First-principles data

triclinic Ge1 N4 Si2 (space group P1), Ga substitutional on Ge (site 2 of 4), sublattice concentration 1/4 by DFT-PBE (remark: doubtful: the moment doesn't fit the electron count, so bands are partly filled on this k-mesh) => total magnetic moment per cell 0.500 Bohr magnetons, largest atomic spin magnetic moment 0.105 Bohr magnetons
tetragonal In1 Na1 Te2 (1 0 1) surface (space group I4/mcm), 10.8 Å thick by MACE-MPA-0 (machine-learned potential) => γ_surf 0.3 J/m2
orthorhombic B4 V3 (space group Immm) by DFT (LDA) (remark: doubtful: it includes the strain energy of another functional's geometry) => formation energy -0.9 eV/atom [lab value: formation enthalpy = -486.6 kJ/mol, or -0.72047 eV/atom (298 K)]
cubic Al3 Co1 (space group Pm-3m), Ni substitutional on Co, with 25% nickel by DFT (r2SCAN) => electronic DOS in a window of about ±0.4 eV centered on the Fermi energy 0.363 states/eV per atom